DFT results

[r2SCAN meta-GGA] ordered W0.5Mo0.5Al [P4mm], neutral vacant Mo site, 32-site supercell: average nearest-neighbor outward relaxation at the defect site = -0.032 Å, largest displacement of a host atom = 0.141 Å
[mBEEF] Rh9TaPu2 [P-3m1] (remark: doubtful: it includes the strain energy of another functional's geometry): formation energy = -0.30 eV atom⁻¹
[PET-OMat-S (machine-learned potential)] Al2CuCoIr2Ti2 [P-4m2], neutral Co antisite on the Ir site (site 1 of 2), 32-atom supercell, elemental reference states: defect formation energy = 0.92 eV
[N12] MoW2Ta2S10 [Cm], atomically thin sheet, 2 ML: electronic DOS in a window of about ±0.2 eV centered on the Fermi energy = 0.259 states/eV per atom
[HSE12s] Ba2PdSn6 [P-3m1], (10-10) surface, 5.9 Å film: electronic DOS in a window of about ±0.2 eV centered on the Fermi energy = 0.323 states/eV per atom
[GW (G0W0 from HSE06)] CaCo2P2 [P3221]: calculated largest gap near EF = 0.758 eV, calculated HOMO-LUMO gap = 0.758 eV
[r2SCAN meta-GGA] FeZr6As2 [P-62m]: compression modulus = 130 GPa
[HSE06 hybrid DFT] Cr4GeC2As(11-20) slab [P-6m2], film 5.9 angstroms in thickness: electronic DOS in a window of about ±0.2 eV centered on the Fermi energy = 0.230 states/eV per atom, spin polarization near EF = 15.51 %, largest atomic spin magnetic moment = 2.648 Bohr magnetons
[optB88-vdW] Ta2HfSe6 [C2/m], atomically thin sheet, 1L: work function φ = 5.08 eV
[DFT (PBEsol)] Ag2S3(100) slab [Fdd2], film 12.0 angstroms in thickness: IP = 5.42 eV
[DFT (PBEsol)] CaV2O6 [C2/m], Se substituting for O (site 1 of 3), 1 in 36: substitutional energy = 3.27 eV
[DFT-LDA] ScPtGe [Pnma], neutral Pt interstitial, 24-atom cell: electronic DOS in a window of about ±0.4 eV centered on the Fermi energy = 0.388 states/eV per atom
[PBEsol+D3(BJ)] Zn2Si2PSbAs2 [C2]: hole conductivity effective mass (directional harmonic mean) = 0.165 mₑ, mixing energy relative to Zn2Si2PAs3 and Zn2Si2PSb3 in the C2 structure = 7.368 meV per atom
[r2SCAN+rVV10] Co2RuLa(11-20) slab [R3m], film 4.1 angstroms in thickness: work function φ = 3.81 eV
[r2SCAN+SOC] Al3AuY4 [P4/mmm]: electronic DOS in a window of about ±0.2 eV centered on the Fermi energy = 0.577 states/eV per atom
[PBEsol+SOC] TbBa2SbO6(110) slab [Fm-3m], film 6.0 angstroms in thickness: total magnetic moment per atom = 0.59 μB per atom
[HSE06 hybrid DFT] NiMnNa2O4 [P2/m], neutral vacant Mn site, 32-site supercell: calculated largest gap near EF = 1.832 eV, calculated HOMO-LUMO gap = 1.832 eV, net magnetic moment of the simulation cell (spin only) = 13 Bohr magnetons, largest atomic spin magnetic moment = 3.001 Bohr magnetons
[DFT (PBEsol)] In3PdMg12 [P4/mmm]: electronic DOS in a window of about ±0.4 eV centered on the Fermi energy = 0.389 states/eV per atom
[PET-OMat-S (machine-learned potential)] trivanadium tetrasulfide [P63/m], Ti incorporated on the vanadium sublattice, sublattice concentration 1/12: substitutional energy = -1.00 eV
[TM] InAuZr(11-20) slab [P63mc], film 11.4 angstroms in thickness (remark: doubtful: it includes the strain energy of another functional's geometry): surface energy per unit area = 1.82 J m⁻²
[HSE06 hybrid DFT] Zn4Ag3Pt(110) slab [P4/mmm], film 10.2 angstroms in thickness (remark: doubtful: it includes the strain energy of another functional's geometry): surface energy per unit area = 1.08 J m⁻²
[PET-OMat-S (machine-learned potential)] BiCoTlCl6(11-20) slab [P312], film 6.7 angstroms in thickness: surface energy per unit area = 0.03 J m⁻²
[r2SCAN meta-GGA] wurtzite aluminum antimonide: compression modulus = 56 GPa; vs experiment: AlSb (zincblende, F-43m): bulk modulus 58 GPa
[DFT-LDA] Ni5Pt2Fe2, (100)-oriented film, approximately 12 Å thick, indexed in the ordered unit cell, with Co on the outermost Ni sites: work function φ = 5.22 eV